{"compound": "amorphous Si40C44H60 (SiC:H, [H] = 42 at.%)", "system": "reaction Si-H + HCl → Si-Cl + H2 of one molecule with one Si-H bond, one typical site, r(Si–H) = 1.51 Å, CN of attacked Si = 1 H + 3 C, CN of leaving H = 1 Si", "method": "rev-vdW-DF2 on r2SCAN+rVV10 geometries", "remark": "the same calculation in r2SCAN+rVV10 missed its lab check on reaction energies; the glass is a bond-switching model", "reaction energy (from the free gas and the empty glass, with the by-product removed to the gas, negative if favourable) [eV]": -0.24}
{"compound": "non-crystalline Al3O3N", "system": "reaction Al-O + H2O → Al-OH + H-O of one molecule with one Al-O bond, single representative site, d(Al–O) = 1.72 Å, attacked Al coordination: 3 O + 1 N, leaving O coordination: 3 Al, ∠Al–O–Al = 109° and 144° to the breaking bond", "method": "PBE0-D3(BJ) on r2SCAN+rVV10 geometries", "remark": "the same calculation in r2SCAN+rVV10 missed its lab check on reaction energies; a learned potential made the glass; other bonds change too; the search is unsure in glasses with a metal; the attacked bond doesn't fully break; includes a lasting rearrangement of the glass", "reaction energy (from the free gas and the empty glass, negative if favourable) [eV]": 0.84}
{"compound": "surface reaction MoO2I2_ads → MoOI2_ads + O_ads on single-crystal Mo(110)", "method": "RPBE//rev-vdW-DF2", "remark": "this method puts whole depositions too far uphill", "reaction energy (each species adsorbed separately) [eV]": -0.33}
{"compound": "a-SiO2 with a surface OH coverage of 4.1 per nm²", "system": "reaction O-[C5H13O2Si]* + HfI4 → O-HfI3* + [C5H13O2Si]I at a full inhibitor layer of trimethoxy(propyl)silane (bound by Si(nPr)(OMe)3 + H* → SiC5H13O2* + CH4O; 2.8 per nm²), 1.45 nm² periodic slab model", "method": "r2SCAN+rVV10", "remark": "not checked against measurements; one patch of a glass that a learned potential made; the separated products may be too high; the slab has a lower form", "reaction energy (from the separated reactants to the separated products) [eV]": 0.00}